Calculated properties

BiSiAsO5 in #146 was studied in r2SCAN, where its atomic volume equals 22.3 Å^3/atom.

Ta26PmC27 in #164 was studied in r2SCAN, where its atomic volume equals 11.3 Å^3/atom.